First-principles data

Crystal, Space group, System, Functional, Average nearest-neighbor distance [Å], Film thickness (nucleus to nucleus) [Å], Minimum nearest-neighbour distance [Å]
C3Ti2V2, C2/m, "(010) face, 4.5 Å film", PBEsol, 1.971, 3.054, 1.932
Au2CuSn3, P6_322, "(11-20) face, 11.1 Å film", r2SCAN, 2.699, 9.526, 2.655